BEEF-vdW on rescaled rev-vdW-DF2 geometries run on Ti_Al in the surface plane of γ-TiAl(110) (Al termination), orientation given in four-atom-cell notation (remark: the same calculation in rev-vdW-DF2 missed its lab check on pure metals) finished: substitution energy (Ti taken from solid Ti, Al returned to solid Al) = 0.94 eV, segregation energy (from the like site 5.5 Å deep, negative if this site is favored) = -0.01 eV
RPBE on rescaled rev-vdW-DF2 geometries run on Ge in place of one Si atom in the top plane of the Si-terminated hexagonal MoSi2(10-11) surface (remark: the same calculation in rev-vdW-DF2 missed its lab check on pure metals) finished: substitution energy (Ge taken from solid Ge, Si returned to solid Si) = -0.21 eV, segregation energy (from the like site 4.5 Å deep, negative if this site is favored) = -0.93 eV
RPBE on rescaled rev-vdW-DF2 geometries run on Pt substituting for one Al atom at a depth of 2.3 Å in Al-terminated θ-CuAl2(001) (remark: the same calculation in rev-vdW-DF2 missed its lab check on pure metals) finished: substitution energy (Pt taken from solid Pt, Al returned to solid Al) = -1.12 eV, segregation energy (from the like site 4.7 Å deep, negative if this site is favored) = -0.09 eV
RPBE on rescaled rev-vdW-DF2 geometries run on F in place of one Si atom 5.1 Å below the Si-terminated PtSi(011) surface, axes b < a < c (remark: the same calculation in rev-vdW-DF2 missed its lab check on pure metals) finished: substitution energy (F taken from gaseous HF minus ½ H2, Si returned to solid Si) = 2.58 eV
RPBE on rescaled rev-vdW-DF2 geometries run on Ge substituting for one Si atom at a depth of 4.9 Å in Ni/Si-terminated NiSi(111), b < a < c setting (remark: the same calculation in rev-vdW-DF2 missed its lab check on pure metals) finished: substitution energy (Ge taken from solid Ge, Si returned to solid Si) = 0.49 eV
PBEsol on r²SCAN geometries run on silver in place of an tantalum atom in amorphous Ta50N32O18, mean of the per-site values (remark: not checked against measurements; a learned potential made the glass) finished: substitution energy (against bulk Ag and bulk Ta) = 2.14 eV
BEEF-vdW on rescaled rev-vdW-DF2 geometries run on substitutional Hf atom in the top layer of Cu(110) (remark: the same calculation in rev-vdW-DF2 missed its lab check on pure metals) finished: substitution energy (Hf taken from solid Hf, Cu returned to solid Cu) = 0.78 eV, segregation energy (from the like site 3.7 Å deep, negative if this site is favored) = 0.43 eV
r²SCAN+rVV10 on rescaled rev-vdW-DF2 geometries run on N substituting for one Ti atom at a depth of 3.8 Å in Si/Ti-terminated Ti5Si3(0001), relaxed N position: off-site (remark: the same calculation in rev-vdW-DF2 missed its lab check on pure metals; the slab may have a lower magnetic state) finished: substitution energy (N taken from gaseous NH3 minus 3/2 H2, Ti returned to solid Ti) = 3.64 eV